First-principles data

Crystal & Space group & Case & Functional & Remark & Result \\
\hline
Pb6S5Se & P-3m1 & +2.4% biaxial strain in the (0001) plane & PET-OMat-S (machine-learned potential) & - & strain energy Es 6.396 meV atom⁻¹; average in-plane stress (tensile positive) 1.582 GPa \\
K₂Hf₂O₅ & Pnna, #52 & -2.25% equibiaxial strain in (001) & GGA-PBEsol & doubtful & strain energy Es 10.95 meV atom⁻¹ \\
Ba₃Zr₂TiO₉ & P4/mmm, #123 & uniaxial ε_[110] = +1%, ε⊥ = 0 & MACE-MPA-0 (machine-learned potential) & - & strain energy Es 1.226 meV atom⁻¹; stress along the uniaxial loading direction (positive for tension) 2.651 GPa \\
γ-Zn3P2O8 & P21/c & +3% shear strain between [001] and [010] & GGA-PBEsol & - & strain energy Es 1.053 meV atom⁻¹; σ_shear 0.967 GPa \\
brookite titanium dioxide & Pbca, #61 & [010]–[001] shear strain: +1.8% & SevenNet-l3i5+D3(BJ) (machine-learned potential) & - & strain energy Es 0.764 meV atom⁻¹; σ_shear 1.259 GPa \\
cubic Laves phase ScNi₂ & - & [110]–[001] shear strain: +3.6% & PET-OMat-S (machine-learned potential) & - & strain energy Es 4.360 meV atom⁻¹; σ_shear 2.826 GPa \\
V₂Al & P4₂/mnm, #136 & -3.6% equibiaxial strain in (001) & PET-OMat-S (machine-learned potential) & - & strain energy Es 30.40 meV atom⁻¹; average in-plane stress (tensile positive) -10.49 GPa \\
FePtPdNi & Pmmm, #47 & under biaxial strain of -4.5% in the (010) plane, other dimensions fixed & EAM (force field) & - & strain energy Es 75.58 meV atom⁻¹; average in-plane stress (tensile positive) -23.35 GPa \\
TiCoNi₂Al₂ & P3m1, #156 & under biaxial strain of +3% in the (0001) plane, other dimensions fixed & MACE-MPA-0 (machine-learned potential) & - & strain energy Es 26.00 meV atom⁻¹; average in-plane stress (tensile positive) 10.36 GPa \\
TiSi₂C₃ & P3m1, #156 & uniaxial ε_[0001] = +3%, ε⊥ = 0 & PET-OMat-S (machine-learned potential) & - & strain energy Es 11.96 meV atom⁻¹; stress along the uniaxial loading direction (positive for tension) 11.06 GPa \\
Bi2Sb2Te3Se3 & - & sheet, +1.6% biaxial strain in its plane & LDA & - & strain energy Es 3.944 meV atom⁻¹; average in-plane stress (tensile positive) 1.281 N/m \\
Mg₂Zn₃O₅ & C2/m, #12 & [010]–[100] shear strain: +1.5% & PET-OMAD-S (machine-learned potential) & - & strain energy Es 0.757 meV atom⁻¹; σ_shear 1.700 GPa \\
HfSnS₄ & P3̄m1, #164 & +0.5% axial strain in the [112̄0] direction & PET-OMat-S+D3(BJ) (machine-learned potential) & - & strain energy Es 0.238 meV atom⁻¹; stress along the uniaxial loading direction (positive for tension) 0.668 GPa \\
MnFe₂Ni₉ & P3̄m1, #164 & +1.5% axial strain in the [11̄00] direction & MEAM (force field) & - & strain energy Es 1.705 meV atom⁻¹; stress along the uniaxial loading direction (positive for tension) 3.212 GPa \\
Ta₂Mo₂Co₁₁Ni & Amm2, #38 & -2.25% equibiaxial strain in (001) & MACE-MPA-0 (machine-learned potential) & - & strain energy Es 16.42 meV atom⁻¹; average in-plane stress (tensile positive) -10.08 GPa \\
Na₂PtH₆ & Fm3̄m, #225 & under biaxial strain of +3% in the (001) plane, other dimensions fixed & rVV10 & - & strain energy Es 3.128 meV atom⁻¹; average in-plane stress (tensile positive) 1.655 GPa \\